Compound & Space group & Case & Functional & Result \\
\hline
Ga$_{4}$NP$_{2}$Sb & P3m1, no. 156 & +2% uniaxial strain along [1-100] & r²SCAN & avg. transverse strain ε$_{T}$ -0.657 % \\
bcc Ta & - & - & HISS+SOC & electronic DOS in a window of about ±0.2 eV centered on the Fermi energy 1.018 states/eV per atom; Fermi-surface average of v$_{F}$ 6.969 10⁵ m/s \\